{"formula": "MoSeTe", "sg": "P-3m1", "xc": "optB88-vdW", "remark": "doubtful: it includes the strain energy of another functional's geometry", "energy measured from that of the P6̄m2 ordering with an unlike-pair fraction of 0% [meV per atom]": -1.568}
{"formula": "2H-WSSe", "sg": "P6₃mc", "xc": "PET-OMAD-S+D3(BJ) (machine-learned potential)", "energy measured from that of the P6̄m2 ordering with an unlike-pair fraction of 0% [meV per atom]": -7.439}